## Ba2Pd6AlAs (R-3m), In on the Al site (In_Al), 1 in 4
WC results
density of states N(E) averaged over approximately EF ± 0.4 eV: 0.372 states/eV per atom

## Ca2Pd3AgSb4 (C222), Li on the Pd site (Li_Pd) (5-fold site), 1 in 9
HSE06 results
density of states N(E) averaged over approximately EF ± 0.4 eV: 0.339 states/eV per atom

## Hf2CuGa (Fm-3m), Co on the Cu site (Co_Cu), 25% Co
HSE06 results
remark: doubtful: the cells may differ in a second way, such as a distortion that only some of them made, so their differences needn't come from the stated change
density of states N(E) averaged over approximately EF ± 0.4 eV: 0.403 states/eV per atom

## CaLa4Te5 (I4/mmm), neutral La vacancy (site 1 of 2), 50-atom cell
r2SCAN+SOC results
density of states N(E) averaged over approximately EF ± 0.4 eV: 0.522 states/eV per atom

## SrMg4Zn (Pmma)
r2SCAN results
density of states N(E) averaged over approximately EF ± 0.4 eV: 0.464 states/eV per atom

## Pd3Se2 (R3), P on the Se site (P_Se), 1 in 14
PBEsol results
density of states N(E) averaged over approximately EF ± 0.4 eV: 0.397 states/eV per atom

## HfTiCu3 (P4/nmm), Ta on the Hf site (Ta_Hf), 1 in 8
r2SCAN results
density of states N(E) averaged over approximately EF ± 0.4 eV: 0.445 states/eV per atom

## NbTi2Si3C6 (P3m1), Sc on the Ti site (Sc_Ti) (site 1 of 2), 1 in 6
BEEF-vdW results
density of states N(E) averaged over approximately EF ± 0.4 eV: 0.194 states/eV per atom

## Pd11SiIn4 (Immm), middle pair
HSE06 results
density of states N(E) averaged over approximately EF ± 0.4 eV: 0.270 states/eV per atom

## SrAu2Ga (P63/mmc), Cd on the Au site (Cd_Au), 1 in 16
r2SCAN results
density of states N(E) averaged over approximately EF ± 0.4 eV: 0.448 states/eV per atom

## Nb2W5Mo5 (C2/m), Re substituting for W (next to 3 Mo, 2 Nb and 3 W), 6.67% Re
PBEsol results
density of states N(E) averaged over approximately EF ± 0.4 eV: 0.506 states/eV per atom

## V7Sn (I4/mmm)
r2SCAN+SOC results
density of states N(E) averaged over approximately EF ± 0.4 eV: 1.099 states/eV per atom

## Co2Ni3Si10 (I4/mmm), Ge substituting for Si (site 1 of 3), 2.5% Ge
PBEsol results
density of states N(E) averaged over approximately EF ± 0.4 eV: 0.185 states/eV per atom

## TaZn2Ga4 (I4/mmm), neutral Ta vacancy defect (Vac_Ta), 28-atom cell
HSE06 results
density of states N(E) averaged over approximately EF ± 0.4 eV: 0.172 states/eV per atom

## Ag7Au2 (C2/m)
r2SCAN+SOC results
density of states N(E) averaged over approximately EF ± 0.4 eV: 0.255 states/eV per atom

## VB3 (C2/m)
WC results
density of states N(E) averaged over approximately EF ± 0.4 eV: 0.184 states/eV per atom

## TaZnAl2 (P4/mmm), neutral Ta vacancy defect (Vac_Ta), 32-atom cell
r2SCAN+SOC results
density of states N(E) averaged over approximately EF ± 0.4 eV: 0.286 states/eV per atom

## In2Ga2STe3 (R3m)
r2SCAN results
density of states N(E) averaged over approximately EF ± 0.4 eV: 0.354 states/eV per atom

## Nb3Mo4 (R3m), neutral Nb vacancy (site 3 of 3), 28-atom cell
BEEF-vdW results
density of states N(E) averaged over approximately EF ± 0.4 eV: 0.745 states/eV per atom

## A15 Ta3Sn, Be on the Sn site (Be_Sn), 25% Be
HSE06 results
remark: doubtful: the average over energy may be far from the value at the Fermi level itself, and can even change the other way
density of states N(E) averaged over approximately EF ± 0.4 eV: 0.767 states/eV per atom

## ZrNb2N3 (P-6m2), S on the N site (S_N) (site 1 of 3), 1 in 24
AM05 results
density of states N(E) averaged over approximately EF ± 0.4 eV: 0.312 states/eV per atom

## CaLa2Pt2 (P4/mbm), neutral Pt vacancy defect (Vac_Pt), 30-atom cell
HSE06 results
density of states N(E) averaged over approximately EF ± 0.4 eV: 0.692 states/eV per atom

## HfNb5Pd4Al6 (Amm2)
r2SCAN+SOC results
density of states N(E) averaged over approximately EF ± 0.4 eV: 0.536 states/eV per atom

## Ni8CuSn2Sb (Cm)
PBEsol results
density of states N(E) averaged over approximately EF ± 0.4 eV: 0.795 states/eV per atom